Relaxed structures from a DFT study of these cases:
- an O vacancy with added F near the interface of amorphous La2O3 on amorphous SiO2
- an O vacancy near the interface of amorphous La2O3 on amorphous SiO2

They can include metastable forms and reference structures, such as a clean host or a free molecule. Learned potentials proposed many of the starting structures, and made any amorphous part.

A periodic cell (FLa36O123Si35, net moment 1 μB), relaxed in r2SCAN:
195
Lattice="11 0 0 0 11 0 0 0 26.0342" pbc="T T T"
O 4.54 5.759 0.002
Si 1.352 3.883 0.07
La 4.877 10.434 0.071
O 5.716 8.081 0.268
O 0.911 8.182 0.349
La 1.318 0.855 0.481
O 7.388 10.83 0.565
O 9.951 0.433 0.806
La 8.696 2.975 0.776
O 2.718 3.333 0.832
O 0.101 3.285 0.906
La 10.306 6.416 0.919
O 2.99 10.424 1.089
La 2.79 7.014 1.393
O 6.096 3.244 1.526
O 8.76 4.953 2.195
La 7.227 8.956 2.448
O 5.366 10.529 2.433
O 0.88 6.081 2.608
O 9.498 8.263 2.587
O 8.58 2.006 2.843
La 6.439 5.291 2.792
O 1.272 0.911 2.925
O 4.081 5.701 2.924
La 10.031 0.014 3.281
La 2.689 3.794 3.322
La 6.331 1.507 3.422
O 2.709 8.265 3.39
La 3.108 10.581 3.49
O 6.39 7.469 4.014
O 4.056 2.194 4.094
La 0.153 7.527 4.246
La 9.592 3.858 4.252
O 7.892 10.242 4.36
O 6.932 3.989 4.535
O 0.98 3.593 4.882
O 0.33 9.827 4.9
O 10.073 1.6 5.043
La 4.005 7.133 4.962
O 3.578 4.9 5.601
O 10.015 5.721 5.644
La 1.208 1.433 5.799
O 6.276 1.359 5.767
O 2.996 10.623 5.939
La 7.447 8.533 6.044
O 1.81 7.31 6.103
La 5.309 3.437 6.178
La 8.423 0.977 6.489
La 1.45 5.055 6.754
O 5.258 8.136 6.871
La 1.206 9.366 7.055
O 8.713 3.127 7.522
O 9.245 8.061 7.479
O 10.584 0.251 7.728
O 1.529 2.726 7.719
O 7.369 10.228 7.675
La 4.814 10.512 7.657
La 8.861 5.697 7.818
O 6.268 4.97 8.056
O 5.009 1.996 8.29
O 10.927 5.195 8.6
O 2.7 10.054 8.605
O 2.911 5.284 8.862
La 4.807 6.709 8.979
La 10.532 2.735 9.105
La 9.322 9.783 9.148
La 7.007 2.982 9.246
La 3.157 2.824 9.411
O 5.059 9.143 9.829
O 8.814 1.36 9.987
O 8.611 4.453 10.113
La 1.178 5.943 10.462
O 0.293 8.81 10.481
O 1.132 3.569 10.729
La 2.621 9.705 10.783
O 2.725 1.146 11.067
O 6.013 6.502 11.092
O 3.101 7.228 11.086
La 6.476 8.74 11.492
O 8.518 9.926 11.451
O 6.488 2.418 11.601
O 4.136 3.813 11.566
La 8.088 5.403 12.044
La 8.54 1.182 12.202
Si 5.393 3.252 12.435
F 5.13 10.825 12.464
La 1.979 2.577 12.608
La 10.254 8.762 12.61
O 10.667 6.267 12.653
La 4.238 6.143 12.756
O 10.976 1.444 12.965
O 1.565 9.637 13.098
O 8.869 3.419 13.222
O 6.017 4.519 13.197
O 1.943 5.063 13.177
O 8.174 7.615 13.357
O 4.642 2.191 13.508
Si 4.842 0.636 13.843
Si 0.583 5.639 13.835
O 5.659 7.867 13.79
O 9.56 10.654 14.076
O 3.461 0.081 14.393
Si 10.623 0.797 14.425
Si 7.088 7.785 14.549
Si 2.083 10.183 14.499
O 6.199 0.401 14.673
Si 9.47 3.52 14.703
O 10.781 4.506 14.695
O 0.981 6.844 14.913
O 0.993 0.22 15.15
O 9.959 2.061 15.268
O 3.558 6.383 15.425
O 2.506 8.926 15.441
O 7.356 9.142 15.42
O 7.293 6.588 15.639
O 8.294 4.124 15.671
Si 2.244 7.371 15.765
Si 6.757 10.519 15.948
O 5.635 4.705 16.192
Si 7.224 5.141 16.333
Si 4.241 5.404 16.593
O 7.858 0.363 16.768
O 3.094 4.308 16.931
O 5.452 10.286 16.878
O 2.102 7.302 17.38
O 0.976 2.888 17.751
O 7.606 5.188 17.929
O 4.495 6.378 17.866
Si 8.3 1.168 18.093
O 9.908 1.343 18.176
O 7.582 2.615 18.168
Si 2.381 3.555 18.176
Si 3.36 7.412 18.416
Si 5.193 9.899 18.423
O 3.944 8.897 18.5
O 3.422 2.41 18.638
Si 10.762 2.579 18.786
O 9.769 3.861 18.906
Si 8.145 3.976 18.864
O 6.556 9.208 19.008
O 4.819 0.238 19.251
O 7.845 0.412 19.439
O 1.966 4.578 19.372
Si 3.758 1.321 19.785
O 2.904 6.954 19.869
Si 7.596 9.941 20.024
O 2.411 0.556 20.249
O 9.044 9.239 20.24
O 0.376 2.22 20.252
O 7.619 4.09 20.389
Si 2.513 5.546 20.546
O 4.4 2.157 21.018
Si 1.1 1.027 21.094
O 3.834 4.809 21.1
O 0.327 8.231 21.216
O 0.032 10.829 21.18
Si 10.25 9.431 21.334
O 6.774 10.069 21.4
O 1.479 5.947 21.736
Si 4.399 3.525 21.879
Si 7.46 3.826 21.973
Si 1.325 7.496 22.266
O 2.85 8.105 22.265
O 5.884 3.864 22.365
O 1.653 1.535 22.527
O 8.025 2.37 22.452
O 8.158 5.008 22.802
O 9.528 9.413 22.767
Si 6.284 10.085 22.908
O 4.732 9.694 23.145
O 3.51 3.321 23.219
O 6.378 0.566 23.543
Si 3.855 8.362 23.486
Si 2.46 2.175 23.786
O 4.896 7.183 23.828
O 0.803 7.763 23.768
O 7.157 9.036 23.77
Si 7.566 1.655 23.851
O 8.976 7.127 24.028
Si 8.739 8.703 23.961
Si 8.308 5.66 24.276
O 8.795 0.839 24.542
O 1.353 2.968 24.687
O 0.952 10.331 24.748
O 3.37 1.308 24.801
O 7 2.717 24.894
O 3.022 8.643 24.86
O 6.857 5.925 24.991
Si 1.314 8.814 24.969
O 9.217 4.878 25.305
Si 5.522 6.811 25.311
O 9.176 9.306 25.392
La 4.87 3.481 25.706
O 1.365 5.46 25.927
Si 8.823 10.837 25.87

A periodic cell (FLa36O123Si35, net moment 1 μB), relaxed in r2SCAN:
195
Lattice="11 0 0 0 11 0 0 0 26.0342" pbc="T T T"
Si 1.353 3.889 0.053
La 4.895 10.457 0.062
O 5.702 8.11 0.265
O 0.941 8.209 0.325
La 1.317 0.859 0.482
O 7.396 10.815 0.57
O 9.96 0.417 0.821
La 8.721 2.99 0.767
O 2.724 3.345 0.81
O 0.116 3.275 0.902
La 10.317 6.462 0.885
O 3.011 10.451 1.102
La 2.807 7.051 1.384
O 6.057 3.29 1.521
O 8.785 4.969 2.17
O 5.37 10.569 2.431
O 9.484 8.295 2.543
La 7.214 8.992 2.492
O 0.905 6.131 2.56
La 6.451 5.357 2.74
O 8.569 2.027 2.835
O 1.242 0.853 2.927
O 4.094 5.736 2.91
La 10.014 0.004 3.29
La 2.711 3.826 3.302
La 6.294 1.591 3.379
O 2.767 8.303 3.391
La 3.146 10.614 3.477
O 3.93 2.072 4.029
O 6.371 7.483 4.035
La 9.58 3.879 4.213
La 0.136 7.539 4.215
O 7.904 10.219 4.408
O 6.899 4.079 4.497
O 0.949 3.644 4.797
O 0.276 9.796 4.936
La 3.999 7.118 4.961
O 10.075 1.616 5.053
O 3.552 4.873 5.545
O 9.927 5.781 5.607
La 1.254 1.441 5.686
O 6.327 1.49 5.673
O 1.758 7.292 6.021
La 7.435 8.468 6.096
La 5.351 3.518 6.224
O 2.925 10.672 6.166
La 8.381 0.953 6.441
La 1.403 5.057 6.71
O 5.294 8.139 6.89
La 1.252 9.32 7.101
O 1.563 2.694 7.616
O 8.672 3.037 7.611
O 7.311 10.248 7.633
La 8.751 5.568 7.806
O 8.938 7.917 7.838
La 4.839 10.445 7.811
O 10.593 0.213 7.851
O 6.228 4.888 8.029
O 5.076 1.955 8.289
O 10.863 5.06 8.545
O 2.924 9.009 8.592
O 2.864 5.281 8.741
La 10.599 2.567 9.021
La 4.585 6.924 9.037
La 9.232 9.827 9.23
La 3.206 2.907 9.286
La 6.991 2.96 9.335
O 5.15 9.448 9.989
O 8.837 1.367 10.086
O 8.432 4.662 10.148
La 1.089 5.855 10.406
O 0.138 8.79 10.524
O 1.152 3.51 10.634
O 2.641 1.044 10.749
La 2.564 9.596 10.819
O 3.012 7.064 10.931
O 6.014 6.79 11.14
O 4.145 3.733 11.485
O 8.445 9.866 11.507
O 6.473 2.355 11.701
La 6.257 8.961 11.846
La 7.992 5.452 12.146
La 8.54 1.201 12.291
La 2.048 2.461 12.449
Si 5.361 3.248 12.45
O 10.648 6.26 12.588
F 4.004 8.901 12.638
La 10.247 8.791 12.692
La 4.187 6.262 12.761
O 0.002 1.535 13.014
O 5.961 4.58 13.118
O 1.901 5 13.139
O 1.423 9.771 13.082
O 8.816 3.453 13.28
O 8.245 7.605 13.428
O 4.583 2.324 13.603
Si 0.565 5.64 13.781
O 5.768 7.568 14.042
O 9.569 10.74 14.096
O 3.398 0.191 14.229
Si 10.654 0.866 14.465
Si 2.07 10.251 14.457
O 6.114 0.356 14.615
Si 4.64 1.128 14.708
Si 9.46 3.565 14.746
O 10.719 4.607 14.72
Si 7.217 7.718 14.68
O 0.991 6.907 14.798
O 0.993 0.253 15.202
O 9.987 2.121 15.31
O 3.513 6.396 15.391
O 2.521 8.972 15.358
O 7.418 9.18 15.389
Si 2.23 7.424 15.698
O 8.285 4.103 15.752
O 7.588 6.64 15.839
Si 6.77 10.536 15.904
O 5.688 4.853 16.164
Si 7.287 5.178 16.427
Si 4.256 5.476 16.563
O 7.86 0.433 16.685
O 3.161 4.334 16.935
O 5.505 10.267 16.887
O 2.073 7.375 17.317
O 0.984 2.946 17.72
O 4.478 6.473 17.82
Si 8.327 1.17 18.041
O 7.588 5.17 18.031
O 9.933 1.36 18.127
O 7.588 2.598 18.2
Si 2.411 3.57 18.151
Si 3.319 7.476 18.37
Si 5.199 9.906 18.433
O 3.902 8.962 18.484
O 3.414 2.385 18.595
Si 10.785 2.588 18.758
O 9.773 3.849 18.942
Si 8.149 3.943 18.921
O 6.52 9.174 19.063
O 4.857 0.264 19.244
O 7.891 0.347 19.348
O 2.016 4.569 19.373
Si 3.774 1.333 19.766
O 2.867 6.983 19.815
Si 7.609 9.924 20.015
O 0.415 2.204 20.209
O 2.448 0.543 20.252
O 9.042 9.199 20.25
O 7.61 4.043 20.437
Si 2.542 5.572 20.523
O 4.398 2.208 20.981
Si 1.119 1.014 21.068
O 3.884 4.875 21.093
O 0.042 10.82 21.132
O 0.343 8.226 21.201
Si 10.265 9.423 21.319
O 6.833 10.171 21.403
O 1.506 5.951 21.72
Si 4.391 3.56 21.867
Si 7.444 3.807 22.017
Si 1.348 7.498 22.249
O 2.874 8.103 22.24
O 5.869 3.851 22.416
O 1.641 1.524 22.513
O 8.015 2.354 22.488
O 8.145 5.002 22.822
O 9.569 9.428 22.767
Si 6.311 10.097 22.898
O 4.759 9.694 23.09
O 3.463 3.348 23.178
Si 3.878 8.375 23.458
O 6.379 0.55 23.604
O 7.182 9.023 23.731
Si 2.446 2.181 23.764
O 4.913 7.195 23.82
O 0.832 7.778 23.751
Si 7.568 1.644 23.89
Si 8.765 8.706 23.943
O 9.009 7.129 24.002
Si 8.322 5.677 24.279
O 8.809 0.838 24.566
O 1.339 2.963 24.676
O 0.966 10.354 24.732
O 3.378 1.33 24.773
O 3.046 8.683 24.829
O 7.006 2.713 24.927
Si 1.339 8.839 24.943
O 6.885 5.971 25.013
O 9.233 4.891 25.302
Si 5.531 6.837 25.308
O 9.185 9.299 25.383
La 4.858 3.502 25.676
O 1.361 5.464 25.904
Si 8.834 10.823 25.884
O 4.551 5.779 26.026

A periodic cell (FLa36O123Si35, charge +1), relaxed in r2SCAN:
195
Lattice="11 0 0 0 11 0 0 0 26.0342" pbc="T T T"
La 4.912 10.466 0.012
Si 1.332 3.874 0.088
O 5.654 8.127 0.237
O 0.907 8.206 0.282
La 1.321 0.815 0.449
O 7.374 10.831 0.566
O 9.935 0.415 0.837
La 8.702 2.993 0.795
O 2.711 3.337 0.843
O 0.09 3.247 0.926
La 10.315 6.472 0.928
O 3.034 10.371 1.088
La 2.784 7.155 1.379
O 5.989 3.365 1.585
O 8.799 4.992 2.222
La 7.262 9.092 2.544
O 5.396 10.646 2.47
O 0.898 6.163 2.628
O 9.557 8.392 2.68
La 6.47 5.423 2.791
O 1.267 0.811 2.911
O 8.55 2.039 2.907
O 4.122 5.885 2.929
La 10.076 0.051 3.315
La 2.783 3.992 3.282
La 6.283 1.686 3.44
O 2.634 8.342 3.454
La 3.189 10.613 3.454
O 6.396 7.578 4.08
O 3.789 2.175 4.224
La 9.704 3.959 4.222
La 0.245 7.619 4.312
O 6.836 4.094 4.523
O 7.954 10.268 4.476
O 1.078 3.772 4.833
O 10.241 1.726 5.043
La 4.029 7.278 5.019
O 0.34 9.896 5.123
La 1.46 1.599 5.584
O 3.657 5.057 5.62
O 10.016 5.802 5.681
O 6.325 1.516 5.752
La 7.48 8.476 6.137
O 3.181 10.491 6.055
La 5.352 3.566 6.291
O 1.829 7.444 6.285
La 8.472 0.995 6.371
La 1.579 5.105 6.837
O 5.322 8.141 6.97
La 1.394 9.609 7.151
O 1.739 2.686 7.63
O 8.784 3.041 7.624
O 7.418 10.317 7.647
O 10.607 0.291 7.837
La 4.958 10.546 7.762
La 8.928 5.572 7.879
O 8.896 7.898 7.917
O 6.387 4.976 8.047
O 5.167 2.019 8.352
O 0.052 5.007 8.693
O 3.032 5.229 8.869
La 10.682 2.499 8.994
La 4.917 6.667 9.021
O 2.833 10.931 8.991
La 9.322 9.857 9.198
La 7.114 2.965 9.355
La 3.224 2.323 9.47
O 5 9.125 9.844
O 8.911 1.357 10.106
O 8.54 4.618 10.186
La 1.413 5.589 10.503
O 0.311 8.977 10.495
O 1.34 3.138 10.772
La 2.702 9.6 10.917
O 6.183 6.633 11.097
O 3.165 7.162 11.113
O 8.457 9.798 11.412
O 6.441 2.25 11.641
O 4.128 3.723 11.57
La 6.363 8.82 11.684
O 3.64 0.805 11.958
La 8.107 5.41 12.185
La 8.511 1.153 12.296
Si 5.372 3.14 12.477
O 10.675 6.245 12.59
La 10.32 8.786 12.628
La 4.314 6.078 12.81
La 2.111 2.605 12.886
F 4.485 9.82 12.907
O 0.168 1.427 13.122
O 6.065 4.466 13.095
O 1.929 5.028 13.141
O 1.521 9.674 13.132
O 8.879 3.367 13.239
Si 4.432 0.555 13.45
O 8.255 7.656 13.378
O 4.655 2.242 13.664
Si 0.568 5.64 13.799
O 5.763 7.593 13.868
O 9.51 10.698 13.992
O 5.941 0.194 14.251
O 3.185 0.332 14.503
Si 10.614 0.756 14.502
Si 7.186 7.772 14.607
Si 2.013 10.198 14.571
Si 9.477 3.5 14.725
O 10.794 4.487 14.658
O 0.978 6.86 14.838
O 9.944 2.045 15.295
O 7.297 9.214 15.343
O 0.791 10.983 15.337
O 3.528 6.336 15.373
O 2.572 8.897 15.38
O 8.32 4.144 15.678
O 7.506 6.64 15.728
Si 2.247 7.36 15.716
Si 6.55 10.606 15.674
O 5.683 4.809 16.125
O 7.622 0.586 16.448
Si 7.276 5.182 16.368
Si 4.252 5.407 16.566
O 5.369 10.324 16.757
O 3.133 4.282 16.909
O 2.071 7.272 17.322
O 0.93 2.911 17.658
Si 8.178 1.203 17.85
O 4.482 6.406 17.816
O 9.799 1.367 17.969
O 7.595 5.201 17.967
O 7.492 2.646 18.127
Si 2.34 3.55 18.131
Si 5.136 9.918 18.306
Si 3.329 7.426 18.359
O 3.873 8.925 18.388
O 3.336 2.389 18.63
Si 10.699 2.533 18.662
O 9.726 3.819 18.875
Si 8.108 3.954 18.872
O 6.45 9.179 18.957
O 7.781 0.333 19.143
O 4.777 0.243 19.168
O 1.925 4.589 19.312
Si 3.724 1.302 19.757
O 2.894 6.955 19.816
Si 7.537 9.949 19.901
O 0.33 2.128 20.11
O 8.983 9.258 20.184
O 2.403 0.519 20.268
O 7.604 4.065 20.405
Si 2.489 5.545 20.488
Si 1.058 1.01 21.044
O 4.385 2.142 20.984
O 3.797 4.787 21.05
O 0.275 8.218 21.148
O 10.996 10.812 21.161
Si 10.197 9.421 21.274
O 6.787 10.214 21.313
O 1.463 5.957 21.682
Si 4.362 3.511 21.843
Si 7.419 3.829 21.988
Si 1.296 7.508 22.192
O 2.816 8.132 22.192
O 5.838 3.859 22.364
O 1.568 1.588 22.48
O 7.991 2.387 22.494
O 9.505 9.384 22.725
O 8.101 5.011 22.836
Si 6.276 10.125 22.816
O 4.721 9.723 23.024
O 3.47 3.314 23.188
Si 3.834 8.407 23.397
O 6.365 0.562 23.563
Si 2.404 2.18 23.749
O 0.782 7.778 23.702
O 7.125 9.048 23.675
O 4.869 7.23 23.781
Si 7.535 1.667 23.885
Si 8.699 8.711 23.922
O 8.917 7.135 24.057
Si 8.244 5.675 24.304
O 8.787 0.883 24.579
O 1.331 2.979 24.695
O 0.901 10.352 24.714
O 3.306 1.292 24.763
O 2.999 8.71 24.771
Si 1.293 8.834 24.888
O 6.951 2.7 24.955
O 6.777 5.928 25.007
Si 5.454 6.857 25.277
O 9.147 4.907 25.357
O 9.136 9.325 25.353
La 4.832 3.561 25.675
Si 8.813 10.844 25.874
O 1.324 5.457 25.984
O 4.435 5.829 25.992

A periodic cell (FLa36O123Si35, net moment 1 μB), relaxed in r2SCAN:
195
Lattice="11 0 0 0 11 0 0 0 26.0342" pbc="T T T"
Si 1.353 3.889 0.051
La 4.893 10.46 0.054
O 5.697 8.108 0.268
O 0.93 8.208 0.325
La 1.319 0.86 0.479
O 7.396 10.818 0.559
O 9.958 0.429 0.815
La 8.719 2.986 0.768
O 2.725 3.346 0.807
O 0.116 3.283 0.905
La 10.317 6.452 0.882
O 3.01 10.446 1.095
La 2.806 7.06 1.375
O 6.059 3.292 1.516
O 8.786 4.965 2.172
O 5.371 10.579 2.424
O 9.481 8.288 2.538
La 7.217 8.999 2.481
O 0.911 6.125 2.555
La 6.45 5.362 2.733
O 8.563 2.027 2.841
O 1.246 0.858 2.922
O 4.094 5.744 2.903
La 10.018 0.007 3.284
La 2.704 3.843 3.294
La 6.287 1.601 3.377
O 2.761 8.307 3.383
La 3.147 10.614 3.473
O 3.926 2.096 4.04
O 6.372 7.49 4.021
La 9.575 3.882 4.219
La 0.136 7.534 4.207
O 7.907 10.222 4.403
O 6.887 4.08 4.489
O 0.949 3.659 4.801
O 0.27 9.793 4.92
O 10.09 1.618 5.043
La 4.001 7.129 4.952
O 3.554 4.887 5.54
O 9.916 5.795 5.599
La 1.268 1.459 5.676
O 6.323 1.493 5.676
O 1.76 7.298 6.021
La 7.441 8.47 6.08
O 2.932 10.67 6.117
La 5.336 3.52 6.213
La 8.386 0.957 6.422
La 1.422 5.064 6.717
O 5.291 8.144 6.871
La 1.243 9.336 7.078
O 1.577 2.693 7.623
O 8.693 3.054 7.581
O 7.326 10.254 7.612
O 10.599 0.223 7.841
La 8.767 5.587 7.798
O 8.953 7.93 7.824
La 4.841 10.441 7.781
O 6.236 4.913 8.017
O 5.067 1.964 8.29
O 10.877 5.073 8.544
O 2.906 9.122 8.586
O 2.873 5.272 8.748
La 10.598 2.58 9.008
La 4.624 6.91 9.036
La 9.235 9.837 9.213
La 3.207 2.9 9.313
La 7.003 2.98 9.296
O 5.209 9.333 9.909
O 8.836 1.372 10.065
O 8.45 4.671 10.14
La 1.096 5.855 10.409
O 0.143 8.792 10.524
O 1.143 3.503 10.642
O 2.692 1.058 10.842
La 2.543 9.597 10.813
O 3.01 7.084 10.916
O 6.01 6.731 11.139
O 4.127 3.793 11.488
O 8.449 9.872 11.487
O 6.512 2.465 11.647
La 6.279 8.928 11.801
La 7.976 5.421 12.149
La 8.54 1.202 12.268
Si 5.355 3.281 12.422
La 2.025 2.503 12.489
O 10.626 6.258 12.599
F 4.016 8.919 12.619
La 10.234 8.786 12.686
La 4.176 6.274 12.764
O 10.992 1.515 13.002
O 1.889 5.019 13.132
O 1.425 9.739 13.086
O 5.923 4.581 13.172
O 8.812 3.436 13.284
O 8.215 7.615 13.408
O 4.62 2.223 13.493
Si 4.839 0.624 13.733
Si 0.548 5.639 13.788
O 5.746 7.594 14.039
O 9.559 10.724 14.085
O 3.406 0.165 14.311
Si 10.647 0.845 14.455
Si 2.068 10.223 14.461
O 6.176 0.376 14.641
O 10.722 4.579 14.714
Si 7.199 7.722 14.675
Si 9.457 3.543 14.751
O 0.971 6.888 14.821
O 0.991 0.235 15.187
O 9.988 2.099 15.307
O 3.502 6.378 15.398
O 2.511 8.945 15.364
O 7.402 9.159 15.43
Si 2.218 7.401 15.712
O 8.287 4.08 15.759
O 7.581 6.61 15.8
Si 6.757 10.527 15.931
O 5.682 4.837 16.176
Si 7.282 5.162 16.419
Si 4.252 5.462 16.571
O 7.851 0.408 16.727
O 3.153 4.326 16.947
O 5.471 10.278 16.882
O 2.067 7.359 17.331
O 0.975 2.941 17.73
O 4.476 6.464 17.824
O 7.593 5.171 18.022
Si 8.315 1.166 18.07
O 9.922 1.357 18.143
O 7.58 2.598 18.213
Si 2.403 3.561 18.161
Si 3.318 7.467 18.378
Si 5.189 9.906 18.426
O 3.9 8.953 18.496
O 3.406 2.376 18.602
Si 10.777 2.585 18.77
Si 8.143 3.948 18.922
O 9.767 3.848 18.954
O 6.528 9.184 19.033
O 4.852 0.255 19.256
O 7.886 0.362 19.394
O 2.01 4.559 19.384
Si 3.768 1.325 19.773
O 2.867 6.975 19.824
Si 7.603 9.916 20.013
O 0.41 2.201 20.22
O 9.041 9.195 20.239
O 2.442 0.535 20.259
O 7.598 4.061 20.436
Si 2.539 5.564 20.53
O 4.392 2.201 20.988
Si 1.113 1.008 21.075
O 3.884 4.87 21.096
O 0.037 10.814 21.139
O 0.34 8.22 21.199
Si 10.258 9.416 21.314
O 6.813 10.111 21.4
O 1.506 5.948 21.729
Si 4.388 3.554 21.871
Si 7.44 3.815 22.015
Si 1.345 7.497 22.249
O 2.871 8.106 22.244
O 5.866 3.844 22.422
O 1.638 1.518 22.518
O 8.024 2.367 22.484
O 8.134 5.014 22.822
O 9.553 9.417 22.758
Si 6.307 10.085 22.901
O 4.754 9.696 23.116
O 3.459 3.347 23.181
Si 3.873 8.371 23.465
O 6.388 0.552 23.576
O 0.824 7.78 23.749
Si 2.444 2.178 23.766
O 4.912 7.193 23.82
O 7.177 9.024 23.751
Si 7.572 1.646 23.879
Si 8.762 8.704 23.948
O 9.007 7.128 24.021
Si 8.316 5.676 24.284
O 8.814 0.84 24.555
O 1.336 2.958 24.678
O 0.967 10.354 24.731
O 3.38 1.329 24.775
O 3.038 8.67 24.836
O 7.004 2.704 24.924
Si 1.331 8.837 24.943
O 6.881 5.967 25.021
O 9.227 4.88 25.3
Si 5.527 6.836 25.31
O 9.195 9.306 25.381
La 4.86 3.503 25.67
O 1.362 5.464 25.896
Si 8.836 10.829 25.875
O 4.545 5.778 26.025

A periodic cell (FLa36O123Si35, charge -1), relaxed in r2SCAN:
195
Lattice="11 0 0 0 11 0 0 0 26.0342" pbc="T T T"
Si 1.379 3.904 0.042
O 4.595 5.744 -0.001
La 4.897 10.436 0.119
O 5.73 8.078 0.277
O 0.97 8.201 0.367
La 1.338 0.888 0.475
O 7.412 10.834 0.599
O 9.977 0.439 0.813
La 8.744 2.997 0.791
O 2.738 3.344 0.806
O 0.134 3.316 0.891
La 10.343 6.422 0.904
O 3.005 10.482 1.121
La 2.842 7.002 1.385
O 6.1 3.23 1.503
O 8.8 4.951 2.194
O 9.51 8.235 2.52
La 7.258 8.961 2.457
O 5.369 10.537 2.45
O 0.951 6.088 2.564
La 6.446 5.319 2.71
O 8.601 2.031 2.849
O 1.298 0.965 2.909
O 4.089 5.662 2.906
La 10.063 0.027 3.292
La 2.645 3.765 3.327
La 6.347 1.533 3.397
O 2.828 8.288 3.36
La 3.088 10.614 3.523
O 6.388 7.462 3.984
O 4.036 2.144 4.089
La 0.174 7.527 4.186
La 9.522 3.85 4.328
O 7.937 10.215 4.353
O 6.888 4.066 4.471
O 0.44 9.806 4.8
O 0.92 3.618 4.882
La 4.036 7.092 4.933
O 10.072 1.559 5.049
O 3.525 4.859 5.543
O 9.981 5.825 5.588
O 6.424 1.496 5.708
La 1.199 1.438 5.866
O 1.819 7.277 5.975
La 7.421 8.518 6.041
La 5.285 3.468 6.134
O 2.962 10.701 6.142
La 8.463 0.985 6.541
La 1.437 5.084 6.741
O 5.27 8.171 6.841
La 1.296 9.279 7.057
O 8.838 3.222 7.358
O 7.303 10.237 7.588
O 10.754 0.183 7.663
O 1.522 2.791 7.729
La 8.837 5.68 7.739
O 9.072 8.015 7.659
La 4.841 10.462 7.79
O 6.296 4.988 7.933
O 4.998 2.014 8.249
O 10.945 5.276 8.585
O 2.893 9.134 8.613
O 2.904 5.375 8.848
La 4.674 6.939 9.043
La 10.571 2.838 9.134
La 7.015 3.047 9.067
La 9.364 9.829 9.122
La 3.172 2.938 9.411
O 8.771 1.319 9.719
O 5.205 9.291 9.882
O 8.658 4.532 10.023
La 1.171 5.934 10.488
O 0.186 8.767 10.475
O 1.133 3.594 10.69
O 2.635 1.064 10.774
La 2.53 9.668 10.837
O 6.123 6.628 11.029
O 3.151 7.256 11.136
O 8.496 9.773 11.29
O 6.627 2.875 11.385
O 4.078 3.857 11.573
La 6.377 8.868 11.698
La 8.498 1.233 12.012
La 7.97 5.316 12.019
Si 5.405 3.318 12.348
O 10.652 6.28 12.621
La 2.117 2.319 12.674
La 10.184 8.786 12.663
La 4.155 6.127 12.847
F 4.561 10.389 12.778
O 10.961 1.393 12.996
O 1.396 9.543 13.013
O 4.851 2.02 13.194
O 8.804 3.388 13.207
O 5.931 4.562 13.233
O 1.888 5.008 13.245
Si 5.683 0.578 13.293
O 8.135 7.552 13.345
Si 0.528 5.643 13.843
O 5.636 7.702 13.882
O 9.159 10.829 13.856
O 2.658 0.604 14.185
Si 10.375 0.75 14.385
Si 1.818 10.285 14.404
Si 7.087 7.717 14.584
Si 9.386 3.514 14.698
O 10.634 4.579 14.713
O 5.85 0.325 14.899
O 0.933 6.893 14.889
O 0.409 10.747 15.162
O 9.88 2.064 15.269
O 2.501 9.031 15.27
O 3.481 6.452 15.435
O 7.33 9.127 15.358
O 8.174 4.067 15.661
O 7.374 6.581 15.715
Si 2.195 7.513 15.697
Si 6.652 10.446 15.972
O 5.561 4.807 16.218
Si 7.176 5.126 16.36
Si 4.166 5.505 16.617
O 7.801 0.32 16.723
O 3.035 4.404 17
O 5.524 10.018 17.053
O 2.049 7.509 17.323
O 0.963 2.876 17.745
O 4.407 6.501 17.875
Si 8.282 1.109 18.03
O 7.556 5.124 17.957
O 9.889 1.314 18.108
O 7.551 2.548 18.182
Si 2.367 3.535 18.187
Si 3.24 7.498 18.429
O 3.435 2.385 18.57
Si 5.184 9.831 18.596
O 3.856 8.94 18.738
Si 10.735 2.534 18.75
O 9.737 3.813 18.897
Si 8.112 3.908 18.87
O 4.87 0.261 19.302
O 6.473 9.113 19.31
O 7.878 0.312 19.365
O 1.953 4.443 19.478
Si 3.782 1.348 19.761
O 2.682 6.917 19.805
Si 7.618 9.933 20.114
O 2.439 0.583 20.241
O 0.324 2.155 20.223
O 9.047 9.191 20.323
O 7.6 4.027 20.404
Si 2.472 5.519 20.563
O 4.393 2.243 20.972
Si 1.108 1.012 21.072
O 3.872 4.909 21.101
O 0.09 10.774 21.178
O 0.325 8.177 21.263
Si 10.279 9.401 21.378
O 6.93 10.307 21.521
O 1.48 5.898 21.8
Si 4.394 3.589 21.861
Si 7.447 3.794 21.99
Si 1.343 7.456 22.301
O 2.872 8.059 22.264
O 5.875 3.883 22.398
O 1.64 1.548 22.506
O 7.974 2.323 22.469
O 8.181 4.97 22.804
O 9.586 9.442 22.826
Si 6.312 10.126 22.964
O 4.765 9.678 23.068
O 3.478 3.362 23.179
Si 3.886 8.364 23.468
O 6.336 0.564 23.714
Si 2.455 2.196 23.755
O 4.922 7.187 23.834
O 0.845 7.758 23.804
O 7.178 9.034 23.781
Si 7.562 1.651 23.903
O 9.003 7.128 23.983
Si 8.763 8.706 23.978
Si 8.343 5.661 24.26
O 8.802 0.823 24.559
O 1.35 2.981 24.665
O 3.377 1.337 24.765
O 3.066 8.685 24.845
O 0.973 10.34 24.757
O 7.054 2.761 24.919
O 6.905 5.952 24.987
Si 1.356 8.831 24.983
O 9.26 4.895 25.293
Si 5.557 6.814 25.308
O 9.178 9.29 25.424
La 4.883 3.462 25.683
O 1.404 5.477 25.883
Si 8.842 10.831 25.895
